First-principles data

amorphous Al2O3 on an amorphous InGaZnO4 substrate, added N atom (bonded to 2 O at 1.30 to 1.36 Å and 1 Zn at 2.11 Å; 3.5 Å into the amorphous InGaZnO4 from the interface) at N on O's site with added H (charge +5; spin moment 1 μB; 3.7 Å into the amorphous InGaZnO4 from the interface) in a stack by HSE06 (remark: one small model of the interface; includes a wider rearrangement of the stack; an unsure alignment; atoms move off their sites) → net charge on N from ground-state IAO population analysis -0.02 e
fully strained Al0.25Ga0.75N on (0001) GaN, N atom (bonded to 4 Ga at 1.95 to 2.00 Å; 3.1 Å from the defect's centre; 6.2 Å into the GaN from the interface at the N face (000-1) of GaN) at an N vacancy (charge 0; spin moment 1 μB; 6.2 Å into the GaN from the interface at the N face (000-1) of GaN) in a stack by HSE06 (remark: one small model of the interface; the alloy is an ordered stand-in) → net charge on N from ground-state IAO population analysis -0.84 e
Si4O5N2/Si(001) interface, N atom (bonded to 3 Si at 1.70 to 1.74 Å; 2.4 Å from the defect's centre; 2.1 Å into the amorphous Si4O5N2 from the interface) at a Si dangling bond (backed by two N and one O) with added Cl (charge 0; 2.3 Å into the amorphous Si4O5N2 from the interface) in a stack by HSE06 (remark: one small model of the interface) → net charge on N from ground-state IAO population analysis -1.16 e
Al2O3 on GaN(0001), N atom (bonded to 3 Ga at 1.92 to 1.93 Å; 2.2 Å from the defect's centre; 6.1 Å into the GaN from the interface at the N face (000-1) of GaN) at a Ga vacancy (charge 0; spin moment 3 μB; 6.1 Å into the GaN from the interface at the Ga face (0001) of GaN) in a stack by HSE06 (remark: one small model of the interface; the glass has partly ordered) → net charge on N from ground-state IAO population analysis -0.61 e